gas-phase dissociative ionization e⁻ + EtNH2 → CH3CHNH2 + H⁺ + 2 e⁻, parent molecule: ethylamine | CCSD(T)//ωB97X-D3(BJ) | thermochemical threshold at 0 K 17.49 eV
GaAs, Li$_{i}$ center, +1 charge state, 1 × 10²⁰ defects per cm³, excluding phonon scattering by free carriers | PBEsol (partly with r²SCAN force constants) + T-matrix and Boltzmann transport (remark: the same calculation in r2SCAN missed its lab check on dopants that give free carriers; the defect's scattering is probably a little low) | κ$_{L}$ (300 K, boundary MFP 20 nm) 5.32 W/(m·K) | κ$_{L}$ (300 K, boundary MFP 100 nm) 11.3 W/(m·K) | κ$_{L}$ (300 K, boundary MFP 1000 nm) 21.5 W/(m·K)
amorphous Al$_{2}$O$_{3}$ with 7.2 OH per 100 Å² of surface, reaction [C2H3O2]* + WCl5 → Cl* + [C2H3O2]WCl4* at a full inhibitor layer of acetic acid (bound by AcOH + OH* → C2H3O2* + H2O; 5.4 per nm²), 1.11 nm² surface unit cell, gas-phase pressure of 10 Pa | transition-state theory on HSE06-D3(BJ)//r²SCAN+rVV10 (remark: not checked against measurements; from a constrained structure, not a true saddle; one patch of a glass that a learned potential made; the reference layer relaxed to a lower form; the slab has a lower form; with estimated vibrations) | Arrhenius activation energy E$_{a}$ with the adsorbed state as initial state, T = 400 °C 2.42 eV | common logarithm of the forward reaction rate coefficient (per second, from the adsorbed state) at 400 °C -4.9 | log10 of the forward rate per site in s⁻¹ at 400 °C, ignoring the reverse reaction -9.6
wurtzite AlN co-doped with Be (4.17% of cation sites) and Hf (4.17% of cation sites), fully relaxed Al$_{44}$Be$_{2}$Hf$_{2}$N$_{48}$ supercell, one special quasi-random structure | DFT (r2SCAN) (remark: the same calculation in r2SCAN+rVV10 missed its lab check) | k_t² 7.5 %
gas-phase reaction PMe2(NH2) → PMe2 + NH2 | a collision-limit estimate on PBE0-D3(BJ) (remark: not checked against measurements) | upper bound on log10(k∞/s⁻¹) at 200 °C -17.9 | upper bound on log10(k∞/s⁻¹) at 300 °C -11.6 | upper bound on log10(k∞/s⁻¹) at 400 °C -7.2
free-standing (110)-cut membrane of rutile-structured TiO$_{2}$ (P42/mnm) comprising 4 cationic layers, 2×1 cell of area 38 Å², 2 O on each side replaced one-for-one with NH | r²SCAN+rVV10 (remark: not checked against measurements; sensitive to the arrangement of H; the k-mesh can miss a band edge) | electron affinity E$_{vac}$ − E$_{C}$ (bulk E$_{C}$, avg. of both faces) 3.65 eV
amorphous mixed oxide of indium, gallium and zinc in the atomic proportions 2:1:2, In atom (neighbours O at 2.10, 2.11, 2.17, 2.24 and 2.25 Å; nearest metal In at 3.10 Å; 3.14 Å from the defect) at an O vacancy (charge +1; the missing O was bonded to 2 Ga and 1 Zn; nearest metals Ga at 1.7 Å, Zn at 2.0 Å, Ga at 2.3 Å, Zn at 3.0 Å and In at 3.1 Å) | HSE06 on r²SCAN geometries (remark: not checked against measurements; a learned potential made the glass; it may ionize in a larger cell; this method's Ga and In couplings were 30 to 70% too small in two measured radicals; the isotropic part lacks core polarization; this form is never the stable one in HSE06) | ¹¹⁵In Fermi contact hyperfine coupling 92.0 MHz | weakest principal hyperfine coupling to the indium-115 nucleus 91.0 MHz | ¹¹⁵In A-tensor principal value (middle by absolute value) 91.0 MHz | ¹¹⁵In HFCC (largest-magnitude principal component) 93.0 MHz
C2* decomposition to 2 C* over NiAl(110) with mixed Al–Ni termination | r²SCAN+rVV10//rev-vdW-DF2 (remark: not checked against measurements) | reaction energy with each species adsorbed separately 0.20 eV
Ru [P6$_{3}$/mmc, no. 194], molybdenum on the ruthenium site at the prism-plane a-type edge dislocation, Burgers vector b = 1/3⟨11-20⟩, dislocation line ∥ [0001], glide plane (1$\bar{1}$00), defect spacing along the line 8.5 Å | r²SCAN on PBEsol geometries (remark: this method missed its lab check in other metals) | binding energy to the dislocation (positive = attractive) 0.38 eV
interstitial N at the coincidence interface of NiAl(110) with bcc Ta(110), areal solute density 1/0.70 nm⁻², commensurate 2:3 surface cells, θ = 0°, ε(Ta) = 0.1%, 0.1% | DFT (r2SCAN) (remark: this method missed its lab check; an idealized interface, with no sites tried inside the Ta; the conductor would break within itself first) | Rice-Wang ΔW$_{sep}$ per solute, solute retained on the cleaved NiAl surface (< 0 embrittling) 2.27 eV | areal change in work of separation caused by the solute (negative if embrittling), solute on the NiAl fracture surface 0.52 J/m^2
the gas-phase dissociative ionization e⁻ + AlMe(NMe2) → AlMe⁺ + NMe2 + 2 e⁻ | PBE0-D3(BJ)//ωB97X-D3(BJ) (remark: not checked against measurements) | thermochemical threshold at 0 K 10.05 eV
TiN(111) with a mixed O/OH termination (O:OH = 2:1) filling all sites of the next N layer, C atom (in C7H18NSi, which has no bond to the surface; bonded to 3 H and Si; C-Si 1.87 Å) of reacted trimethyl(pyrrolidino)silane (turned into C7H18NSi (with H from the slab, with no bond to the surface)), adsorption density 1.08 nm⁻² | r²SCAN on r²SCAN+rVV10 geometries (remark: an idealized termination; other products may be lower; a charge-transfer final state, so the main line may lie higher) | q$_{Bader}$(C) with the core hole (hole charge included) -1.53 e | ΔN$_{Bader}$ of the adsorbate (core-hole state minus ground state, overestimates charge transfer) 0.84
Al$_{2}$Ti [Cmmm, no. 65], Cl substituting for Ti in an off-center position, with lattice parameters ordered a < b | DFT (r2SCAN) | relaxation volume in a 216-site supercell 6.2 Å^3 | d$_{min}$(defect–Ti) 2.47 Å | off-center displacement of the Cl defect atom 0.79 Å | Bader net charge of the chlorine atom forming the defect -1.11 e
pristine GaN (10$\bar{1}$0) facet, surface Ga atom (bonded to 3 N, and to Cl of the adsorbate; 0.1 Å below the adsorbate-free surface's top heavy atom) beside reacted SiH2Cl2 (split into ClH2Si (on Ga and N) and Cl (on Ga)), adsorption density 1.01 nm⁻² | r²SCAN+rVV10 (remark: other products may be lower) | shortest Ga-N bond distance 1.82 Å | distance from Ga to its farthest bonded N neighbor 1.93 Å | surface–adsorbate Ga–Cl bond length 2.39 Å
bixbyite In$_{2}$O$_{3}$ [Ia$\bar{3}$, no. 206], V_O, zero net charge | PBEsol (partly with r²SCAN force constants) + T-matrix and Boltzmann transport (remark: the same calculation in r2SCAN missed its lab check; a lower structure may have been missed; this charge state may not be the stable one) | k$_{L}$ (300 K, defect conc. 1e17 cm⁻³) 12.8 W/(m·K) | lattice thermal conductivity (LTC) with 1 × 10^18 defects/cm^3 at T = 300 K 12.7 W/(m·K) | lattice thermal conductivity κ$_{l}$ (300 K, 1e19 defects/cm³) 12.0 W/(m·K) | lattice thermal conductivity (LTC) with 1 × 10^20 defects/cm^3 at T = 300 K 8.94 W/(m·K) | κ$_{L}$ at 300 K with 1 × 10²¹ defects/cm³ 4.79 W/(m·K)
gaseous ZrCl3(acac)⁺, doublet, cation of: (acetylacetonato)trichlorozirconium | ωB97X-D3(BJ) | Hirshfeld charge of the zirconium atom 0.68 e | Hirshfeld charge on each Cl atom -0.12 e | stockholder (Hirshfeld) charge of the coordinated acetylacetonate 0.70 e | Hirshfeld spin population ρ$_{spin}$(Zr) 0.01 | per-atom Cl Hirshfeld spin population 0.01 | Hirshfeld spin population on the acetylacetonato ligand 0.98
Pca2_1 HfO$_{2}$:(Al,Ce) with 12.5% Al and 6.25% Ce on the cation sublattice and 3.12% charge-compensating V_O on the O sublattice, zero stress, single Hf$_{26}$Al$_{4}$Ce$_{2}$O$_{62}$ SQS, single domain, axis 1 ∥ long axis, axis 3 ∥ P (fluorite reference) | DFT (LDA) (remark: not checked against measurements) | effective piezoelectric coefficient d33,f of a clamped film along c -7.06 pm/V
gas-phase reaction Si(tBu)Cl3 → SiCl3 + tBu | a collision-limit estimate on ωB97M(2)//PBE0-D3(BJ) (remark: not checked against measurements) | upper bound on log10(k∞/s⁻¹) at 200 °C -20.0 | upper bound on log10(k∞/s⁻¹) at 300 °C -12.9 | upper bound on log10(k∞/s⁻¹) at 400 °C -8.0
amorphous In-Ga-Zn oxide (In:Ga:Zn = 3:1:2), In atom (bonded to 5 O at 2.04 to 2.23 Å), defect-free, quenched sample 3 | LAK on r²SCAN geometries (remark: such values missed their lab check, which had only other elements; a learned potential made the glass) | ¹¹⁵In NQCC (C_Q) 371 MHz
K + Xe system (two neutral atoms in free space), lowest-lying state found, classical elastic scattering, repulsive part of the interaction, vs. relative kinetic energy | scalar-relativistic ωB97M-V (remark: not checked against measurements) | diffusion cross-section Q⁽¹⁾ at E = 100 eV 5.38 Å² | diffusion cross-section Q⁽¹⁾ at E = 300 eV 3.05 Å² | diffusion cross-section Q⁽¹⁾ at E = 1000 eV 1.47 Å² | diffusion cross-section Q⁽¹⁾ at E = 3000 eV 0.718 Å²
disordered RuO$_{2}$ on Ru(0001) with an OH density of 3.8 nm⁻² (ruthenium native-oxide model), reaction O-H* + Ru(tmm)(CO)3 → O-Ru(CO)3(tmm·H)* (Ru(tmm)(CO)3 = tricarbonyl(trimethylenemethane)ruthenium) at a full inhibitor layer of acetic acid (bound by AcOH + OH* → C2H3O2* + H2O; 3.8 per nm²), less one molecule per cell,, 1.57 nm² surface unit cell, gas-phase pressure of 10 Pa | transition-state theory on rev-vdW-DF2//r²SCAN+rVV10 (remark: not checked against measurements; its electronic state is in doubt; one patch of a glass that a learned potential made; other bonds change too; the product can fall back, so it assumes a further step that takes 1 s; the reference layer relaxed to a lower form; with estimated vibrations) | lg(r$_{net}$ / s⁻¹) per site, competing pathways excluded, T = 150 °C -15.7 | lg(r$_{net}$ / s⁻¹) per site, competing pathways excluded, T = 250 °C -15.4 | lg(r$_{net}$ / s⁻¹) per site, competing pathways excluded, T = 350 °C -15.2
monoclinic HfO$_{2}$, Ru$_{Hf}$ center, total magnetic moment 3 μB for q = +1 and 2 μB for q = 0 | DD-r²SCAN (remark: such values missed their lab check) | Franck–Condon shift d$_{FC}$ in charge state +1, from the geometry of charge state 0 0.81 eV | Huang-Rhys parameter for charge state +1, from the relaxed geometry of charge state 0 17 | accepting-mode phonon energy ħΩ for charge state +1, along the +1/0 configuration coordinate 40 meV | Franck–Condon shift d$_{FC}$ in charge state 0, from the geometry of charge state +1 0.86 eV | Huang-Rhys parameter for charge state 0, from the relaxed geometry of charge state +1 17 | accepting-mode phonon energy ħΩ for charge state 0, along the +1/0 configuration coordinate 41 meV
amorphous In-Ga-Zn oxide (In:Ga:Zn = 1:3:2), Ga atom (with a share of the trapped electrons; neighbours O at 1.80, 1.86 and 1.96 Å; nearest metal Ga at 2.47 Å; 1.45 Å from the defect) at an O vacancy (charge 0; the missing O was bonded to 3 Ga; nearest metals Ga at 1.4 Å, Ga at 1.7 Å, Ga at 2.1 Å, Ga at 3.5 Å and Ga at 3.5 Å) | DFT (r2SCAN) (remark: not checked against measurements; a learned potential made the glass; with the core hole its sign may differ) | Ga 1s BE shift (initial state only) vs. mean Ga BE of the defect-free film -0.13 eV | initial-state contribution to the Ga 1s binding energy shift, referenced to the same atom with no defect present 0.26 eV
CO-for-S substitution in a suspended 2H-MoS$_{2}$ monolayer | hybrid DFT (HSE06) | stable defect charge q (E$_{F}$ = midgap) 0.00 e | largest stable q (signed) 0.00 e | q$_{min}$ (stable charge states) -1 e
amorphous mixed oxide of indium, gallium and zinc in the atomic proportions 1:1:2, O atom (bonded to 1 In and 3 Zn; 3.62 Å from the defect) at an O vacancy (charge 0; the missing O was bonded to 1 In, 1 Ga and 2 Zn; nearest metals Zn at 1.6 Å, In at 1.9 Å, Zn at 2.3 Å, Ga at 2.5 Å and Zn at 3.2 Å) | HSE06 on r²SCAN geometries (remark: such values missed their lab check; a learned potential made the glass; it may ionize in a larger cell; includes a lasting rearrangement of the glass) | electric quadrupole coupling constant C_Q of the O-17 nucleus -1.42 MHz
amorphous SiO$_{2}$ with 4.1 OH per 100 Å² of surface, (2,4-dimethylpentadienyl)(ethylcyclopentadienyl)ruthenium adsorbed on a full inhibitor layer of trimethoxy(propyl)silane (bound by Si(nPr)(OMe)3 + H* → SiC5H13O2* + CH4O; 2.8 per nm²), less one molecule per cell,, 1.45 nm² periodic slab model | ωB97M-V//r²SCAN+rVV10 (remark: not checked against measurements; one patch of a glass that a learned potential made; the slab has a lower form) | molecular adsorption energy (negative if bound) -1.06 eV
gas-phase ion-pair formation e⁻ + In(NMe2)3 → In(NMe2)2⁺ + NMe2⁻ + e⁻ | r²SCAN-D4//ωB97X-D3(BJ) (remark: not checked against measurements; a ground state's spin is unsure) | thermochemical threshold at 0 K 8.04 eV
HfO$_{2}$ with the monoclinic P21/c structure and 12.5% cationic substitution by Sn, fully relaxed Hf$_{28}$Sn$_{4}$O$_{64}$ supercell, one special quasi-random structure | r²SCAN+rVV10 | mean net Bader charge of Sn 2.61 e | mean net Bader charge of Hf 2.73 e | mean net Bader charge of O -1.35 e
Re [P6$_{3}$/mmc, no. 194], I1-type BSF on (0001) | RPBE on r²SCAN geometries (remark: not checked against measurements) | fault energy per unit area 52.3 mJ/m²
the gas-phase reaction TaCl3(OH)2 → TaCl2(OH)2 + Cl | a collision-limit estimate on ωB97M-V//PBE0-D3(BJ) (remark: not checked against measurements) | upper bound on log10(k∞/s⁻¹) at 200 °C -25.2 | upper bound on log10(k∞/s⁻¹) at 300 °C -17.8 | upper bound on log10(k∞/s⁻¹) at 400 °C -12.6
the reactant complex of the gas-phase ligand exchange Rh(Me-amd)(CO)2 + BH3 → RhH(CO)2 + BH2N(C(CH3)(NCH3))(CH3), singlet; Me-amd: N,N'-dimethylacetamidinate | r²SCAN-D4//ωB97X-D3(BJ) (remark: not checked against measurements) | H − H(separated reactants) at 298 K -115.6 kJ mol⁻¹
an adatom of Mg on free-standing monolayer h-BN | hybrid DFT (HSE06) (remark: such sites, shapes and spins missed their lab check) | μ$_{spin}$, net, at charge +1 1 μ_B | d$_{min}$(Mg–N) in charge state +1 2.47 Å | Bader charge of the Mg atom in charge state +1 0.98 e | μ$_{spin}$, net, at charge 0 0.0 μ_B